trigonal Mg4GeSiO8 (space group #156), uniaxial [0001] strain of +1.6%, laterally clamped by PBEsol => electron effective mass 0.40 m_e
VF2 (space group P42/mnm), -0.5% biaxial strain in the (001) plane by PBE => electron effective mass 0.58 m_e
tetragonal HfSnO4 (space group #115) by PBE => electron effective mass 0.30 m_e
MgZnCl4 (space group C2/m), +1.2% biaxial strain in the (100) plane by LDA => electron effective mass 0.40 m_e
8H-silicon carbide, (0001)-plane biaxial strain: +1.6% by GLLB-SC => electron effective mass 0.40 m_e [measured: unstrained SiC (alpha, wurtzite, P63mc): electron mass = 0.6 m_e (300 K)]
CaTiO2S (space group P4/mmm) by r²SCAN => electron effective mass 0.48 m_e
Zr2N2S (space group P63/mmc), +3% uniaxial strain along [1-100] by LDA => electron effective mass 0.44 m_e
TaNbO5 (space group Pmn21), +3% biaxial strain in the (001) plane by PBEsol => electron effective mass 0.70 m_e